Q: What does r2SCAN give for Ir at an interstitial site in β-Si₃N₄ (space group P6₃/m) (charge -1)?
A: The Bader charge of N (one atom 2.9 Å from the defect's centre) is -2.31 e, the Bader charge of N (one atom 3.0 Å from the defect's centre) is -2.31 e, the Bader charge of N (one atom 3.1 Å from the defect's centre) is -2.31 e, the Bader charge of Si (mean over 2 atoms 3.2 Å from the defect's centre) is 3.07 e, the Bader charge of Si (one atom 3.3 Å from the defect's centre) is 3.08 e and the Bader charge of N (one atom 3.3 Å from the defect's centre) is -2.32 e.

Q: What does r²SCAN on r²SCAN+rVV10 geometries give for an N atom (in C8H26N4Sn; bonded to 2 C and Sn; one of 2 alike) of reacted Sn(NMe2)4 (turned into C8H26N4Sn (with H2 from the slab, on O)) on (0001)-oriented crystalline SiO₂ (α-quartz) with 9.7 geminal surface hydroxyls per nm² (coverage 0.70 per nm²) (remark: other products may be lower)?
A: The Bader charge of N (ground state) is -1.34 e, the Bader charge of N (with the core hole, counting its charge) is -1.21 e, the adsorbate's gain of Bader electrons with the core hole (which overstates the charge transfer) is 0.11 and the range of the initial-state N 1s shifts over the like atoms (highest less lowest) is 0.11 eV.

Q: What does r²SCAN on r²SCAN+rVV10 geometries give for a surface N atom (bonded to 3 Al, and to Ru of the adsorbate; level with the adsorbate-free surface's top heavy atom; one of 2 alike) beside intact adsorbed RuCp2 on bare, unpassivated (101̄0) AlN (coverage 1.08 per nm²) (remark: partly dissociated, with a bond stretched by over 18%)?
A: The Bader charge of N (ground state) is -2.17 e and the Bader charge of N (with the core hole, counting its charge) is -1.67 e.